1. PrRh3B (Pm-3m): r2SCAN optical dielectric constant (real part, 633 nm) 12, ε$_2$ at 633 nm 27
2. Ti3Ta3Ge4 (Amm2): r2SCAN optical dielectric constant (real part, 633 nm) 2.4, ε$_2$ at 633 nm 19
3. PtRhMoV (Pmmm): r2SCAN optical dielectric constant (real part, 633 nm) -1.5, ε$_2$ at 633 nm 45
4. In$_3$NiMg (P2$_1$/m): r2SCAN optical dielectric constant (real part, 633 nm) -14, ε$_2$ at 633 nm 26
5. Sn$_3$NiBa (Pmn2$_1$): r2SCAN optical dielectric constant (real part, 633 nm) -7.2, ε$_2$ at 633 nm 21
6. MnPdPt4As (P4/mmm): r2SCAN optical dielectric constant (real part, 633 nm) -4.0, ε$_2$ at 633 nm 31
7. SmRh$_2$B$_2$C (I4/mmm, tetragonal): r2SCAN optical dielectric constant (real part, 633 nm) 3.9, ε$_2$ at 633 nm 17
8. Mg5InBi4 (C2/m): r2SCAN+rVV10 optical dielectric constant (real part, 633 nm) 18, ε$_2$ at 633 nm 26